Simulation summary

We ran r²SCAN+rVV10 on H2 adsorbed on β-Si3N4(0001) with 6.0 OH and 6.0 NH per nm², carrying the product of O-H* + Mo(NMe2)4 → O-Mo(NMe2)3* + HNMe2 (1.50 nm² cell) (remark: a bond of the adsorbed molecule is much longer than in the gas; the precursor's own reaction is doubtful; the slab has a lower form) and found that its minimum H(molecule)–Mo(surface) distance is 1.74 angstrom, its max. intramolecular H-H elongation (adsorbed vs. gas phase) is 25 % and its net Bader charge on the adsorbed molecule is -0.17 e.
When (tert-butylimido)tris(dimethylamido)tantalum adsorbed on a full inhibitor layer of aniline (bound by aniline → C6H6N* + ½ H2; 2.6 per nm²), less one molecule per cell, on bare Mo(110) surface (1.54 nm² cell) is calculated with r²SCAN+rVV10 (remark: its electronic state is in doubt), the minimum H(molecule)–Mo(surface) distance is 2.82 angstrom, the precursor Ta height above the top non-hydrogen atom of the undisturbed layer is 3.4 angstrom and the net Bader charge on the adsorbed molecule is -0.05 e.
When H2 adsorbed on AlN(0001), with NH2 on three in four of the top Al atoms and NH3 on the rest, carrying the product of N-H* + MoOF4 → N-MoOF3* + HF (1.00 nm² cell) is calculated with r²SCAN+rVV10 (remark: the polar slab has an unscreened field; the precursor's own reaction is doubtful; the reference surface relaxed to a lower form), the minimum H(molecule)–Mo(surface) distance is 2.78 angstrom and the net Bader charge on the adsorbed molecule is 0.01 e.